Computed values

monoclinic MoReS2Se2 (Pm, no. 6), (001) in-plane biaxial strain of -2.4%; PBE+D3(BJ); lattice parameter a 5.484 Å; b-axis lattice constant 3.071 Å; c lattice constant 12.71 Å; mass per unit volume 7.824 g/cc; average nearest-neighbor distance 2.423 Å; minimum first-shell distance around Se 2.509 Å
TbPr2Ru8Fe3 (Immm); DFT-PBE; lattice parameter a 4.360 Å; b-axis lattice constant 9.339 Å; c lattice constant 11.92 Å
hexagonal VMoS2Se2 (P-6m2, no. 187); PBE+D3(BJ); lattice parameter a 3.207 Å; c lattice constant 12.26 Å; mass per unit volume 5.613 g/cc; average nearest-neighbor distance 2.436 Å; minimum first-shell distance around Se 2.461 Å; first-shell Se bond distance (max.) 2.461 Å
KLaSnNbO6 (F-43m), at 2.5 GPa; DFT-PBEsol; lattice parameter a 8.023 Å; mass per unit volume 6.245 g/cc; average nearest-neighbor distance 2.163 Å; ⟨d⟩ from the Sn site to its 6 NNs 2.021 Å